First-principles data

formula; symmetry; case; functional; remark; density of states within about 0.2 eV of the Fermi energy [states/eV per atom]
AuCuZr(100) surface; I4mm; 3.4 Å thick film; r2SCAN+SOC; doubtful; 0.436
PdRh2Si2(101) surface; P4/mbm; 10.3 Å thick film; N12; -; 0.468